Simulation summary

DFT (r2SCAN) predicts that O impurity in the Σ5 (001) twist GB of fcc Rh (area per solute atom of 0.72 nm²) (remark: this method missed its lab check) has a segregation energy from an interstitial site in bulk Rh (negative if bound) (most stable site) of -1.05 eV.